DFT results

ordered RbBr0.5I0.5 (P4/mmm), on the lattice of Cs2BrI
functional: GW (G₀W₀@LDA)
calculated direct gap Eg,dir: 5.939 eV

Ga2Al3P2As3 (R3m)
functional: PBE
calculated direct gap Eg,dir: 1.024 eV

α-GeTe
functional: HSE06
calculated direct gap Eg,dir: 0.696 eV

InAlSb2 (R3m), -2% uniaxial strain along [0001]
functional: HSE06@PBE
calculated direct gap Eg,dir: 0.873 eV

6H-SiC (P63mc), started as P63mc
functional: PBEsol+D3
calculated direct gap Eg,dir: 3.091 eV
lab value: SiC (3C, F-43m): smallest direct gap 6.0 eV (298 K)

ScCu2AlO4 (P-3m1)
functional: SCAN
calculated direct gap Eg,dir: 2.427 eV

GaAl2B2As5 (Imm2), -3% uniaxial strain along [100], other dimensions held
functional: HSE06
calculated direct gap Eg,dir: 1.001 eV

Ruddlesden–Popper Li2SrNb2O7 (Cmcm)
functional: HSE06@PBE
remark: doubtful: the cell may not be fully relaxed
calculated direct gap Eg,dir: 3.739 eV

t-Te, +3% biaxial strain in the (0001) plane, other dimensions held
functional: mBJ
calculated direct gap Eg,dir: 0.315 eV
lab value: unstrained Te (P3121): band gap 0.33 eV (298 K)

brookite TiO2 (Pbca), +1.2% biaxial strain in the (001) plane
functional: rev-vdW-DF2
calculated direct gap Eg,dir: 2.259 eV
lab value: unstrained TiO2 (brookite, Pbca): band gap 3.0 eV

β-MgCl2 (P-3m1), +1% biaxial strain in the (0001) plane
functional: HSE06@PBE
calculated direct gap Eg,dir: 6.787 eV
lab value: unstrained MgCl2 (R-3m): band gap 9.2 eV

NaCl-type KI, at 4.5 GPa
functional: HSE06@PBE
calculated direct gap Eg,dir: 5.420 eV
lab value: KI (rocksalt, Fm-3m) at ambient pressure: band gap 6.0 eV